First-principles data

At the r2SCAN+rVV10 level, EuYbI4 in P2/m shows an average Eu Bader charge of 1.45 e, an average Yb Bader charge of 1.49 e and an average I Bader charge of -0.73 e.
According to r2SCAN, the Re-Ir-Pd compound Re6IrPd in P-6m2 has an average Re Bader charge of 0.24 e, an average Ir Bader charge of -0.88 e and an average Pd Bader charge of -0.56 e.